Compound & System & Functional & Remark & Activation energy from the adsorbed reactant [eV] \\
\hline
MoI$_3$(a) → MoI$_2$(a) + I(a) on the Mo(110) facet & - & r2SCAN+rVV10//rev-vdW-DF2 & the same calculation in rev-vdW-DF2 missed its lab check; a bond is so stretched that an adsorbate may be little more than its pieces; the barrier may be too low, as DFT didn't follow the whole path & 0.17 \\
reaction Ru(PhEt)(chd)* → Ru(cyclo[CH2CHCHCHCHCH])(PhEt)* + H* on Ru(10-15) & PhEt: ethylbenzene, chd: 1,3-cyclohexadiene & RPBE//rev-vdW-DF2 & a bond is so stretched that an adsorbate may be little more than its pieces & 0.43 \\